First-principles data

## gaseous HfF4(OMe2)
PBE0-D3(BJ) results
d$_{min}$(Hf-F), central atom to ligand: 1.899 angstrom
maximum centre–ligand Hf–F bond distance: 1.910 angstrom
R(Hf-O), central atom-ligand: 2.342 angstrom
intrinsic atomic orbital (IAO) charge of the central Hf atom: 1.92 e
q$_{Bader}$(Hf), central atom: 2.83 e